{"compound": "ZrKS2", "space_group": "R-3m", "method": "OFR2", "average DOS within approximately ±0.2 eV of the Fermi level [states/eV per atom]": 0.443, "avg. Fermi velocity v_F [10⁵ m/s]": 4.729}
{"compound": "TaMoSe4", "space_group": "C2/m", "method": "rev-vdW-DF2", "average DOS within approximately ±0.2 eV of the Fermi level [states/eV per atom]": 0.522}